hybrid DFT (HSE06) gives the (0 1 0) surface plane of monoclinic Sc4N2Se3 (space group C2/m) (3.7 Å slab) a surface formation energy of 0.72 J/m^2. SevenNet-0 (machine-learned potential) predicts that a neutral N interstitial in Zn2Ga (space group I4/mmm) (27-atom cell, Ga-rich) has a ΔE_f of 1.45 eV.